Simulation summary

ωB97X-D3(BJ) gives gaseous LaBr2 (name: lanthanum dibromide) a La–Br distance (center to ligand) of 2.699 Å and a Br–La–Br angle of 118 degrees.